First-principles data

At the hybrid DFT (HSE06) level, wurtzite GaN alloyed with Mg and Mo at 6.25% and 2.08% of the cation sites, respectively (cell and ions relaxed to zero stress, single Ga44Mg3MoN48 SQS cell) (remark: not checked against measurements) shows a piezoelectrically stiffened longitudinal sound velocity along the c axis of 7.91 km/s. According to DFT (LDA), AlN (wurtzite), Sc content 33.3% of cation sites ((0001) film, +2% epitaxial strain, one Al32Sc16N48 SQS supercell) (remark: not checked against measurements) has a piezoelectrically stiffened longitudinal sound velocity along the c axis of 8.27 km/s. According to r²SCAN+rVV10, wurtzite Al0.67Sc0.33N with La on 8.33% of the cation sites ((0001) film at -2% biaxial strain, one quasi-random Al28Sc16La4N48 cell) (remark: not checked against measurements) has a piezoelectrically stiffened longitudinal sound velocity along the c axis of 8.39 km/s. According to DFT (r2SCAN), wurtzite AlN alloyed with In and Gd at 12.5% and 12.5% of the cation sites, respectively (cell and ions relaxed to zero stress, single Al36In6Gd6N48 SQS cell) has a piezoelectrically stiffened longitudinal sound velocity along the c axis of 8.16 km/s. At the DFT (r2SCAN) level, wurtzite AlN alloyed with Sr and Sn at 12.5% and 12.5% of the cation sites, respectively (cell and ions relaxed to zero stress, single Al36Sr6Sn6N48 SQS cell) shows a piezoelectrically stiffened longitudinal sound velocity along the c axis of 8.51 km/s. According to DFT (PBEsol), wurtzite AlN alloyed with Zn and Hf at 16.7% and 16.7% of the cation sites, respectively (cell and ions relaxed to zero stress, single Al32Zn8Hf8N48 SQS cell) has a piezoelectrically stiffened longitudinal sound velocity along the c axis of 7.30 km/s. According to DFT (PBEsol), wurtzite GaN with O on 6.25% of the anion sites and compensating vacancies on 2.08% of the cation sites (stress-free, Ga47N45O3 cell) (remark: not checked against measurements) has a piezoelectrically stiffened longitudinal sound velocity along the c axis of 7.78 km/s. According to DFT (PBEsol), wurtzite GaN doped with Si (18.8% of cation sites), charge-compensated by cation vacancies (6.25% of cation sites) (cell and ions relaxed to zero stress, single Ga36Si9N48 SQS cell) (remark: not checked against measurements) has a piezoelectrically stiffened longitudinal sound velocity along the c axis of 8.10 km/s. At the r²SCAN+rVV10 level, wurtzite Al0.67Sc0.33N alloyed with Ca and Si at 2.08% and 2.08% of the cation sites, respectively (cell and ions relaxed to zero stress, single Al30Sc16SiCaN48 SQS cell) shows a piezoelectrically stiffened longitudinal sound velocity along the c axis of 8.80 km/s. At the r²SCAN+rVV10 level, wurtzite AlN with Be on 12.5% of the cation sites and Ti on 12.5% of the cation sites (stress-free, one quasi-random Al36Be6Ti6N48 cell) shows a piezoelectrically stiffened longitudinal sound velocity along the c axis of 9.89 km/s. At the r²SCAN+rVV10 level, wurtzite GaN with Zn on 8.33% of the cation sites and Ta on 4.17% of the cation sites (stress-free, one quasi-random Ga42Zn4Ta2N48 cell) (remark: not checked against measurements) shows a piezoelectrically stiffened longitudinal sound velocity along the c axis of 7.70 km/s. According to DFT (LDA), wurtzite AlN alloyed with B and Gd at 8.33% and 8.33% of the cation sites, respectively (cell and ions relaxed to zero stress, single Al40B4Gd4N48 SQS cell) has a piezoelectrically stiffened longitudinal sound velocity along the c axis of 9.43 km/s. At the DFT (r2SCAN) level, wurtzite AlN with Sc on 41.7% of the cation sites ((0001) film at -1% biaxial strain, one quasi-random Al28Sc20N48 cell) (remark: not checked against measurements) shows a piezoelectrically stiffened longitudinal sound velocity along the c axis of 8.54 km/s. According to hybrid DFT (HSE06), wurtzite GaN with Sc on 33.3% of the cation sites (stress-free, one quasi-random Ga32Sc16N48 cell) (remark: not checked against measurements) has a piezoelectrically stiffened longitudinal sound velocity along the c axis of 7.20 km/s. According to DFT (r2SCAN), GaN (wurtzite), Gd content 8.33% of cation sites ((0001) film, -1% epitaxial strain, one Ga44Gd4N48 SQS supercell) (remark: not checked against measurements) has a piezoelectrically stiffened longitudinal sound velocity along the c axis of 7.43 km/s. According to DFT (PBEsol), wurtzite GaN with Zn on 8.33% of the cation sites and Ti on 8.33% of the cation sites (stress-free, one quasi-random Ga40Zn4Ti4N48 cell) (remark: not checked against measurements) has a piezoelectrically stiffened longitudinal sound velocity along the c axis of 7.64 km/s.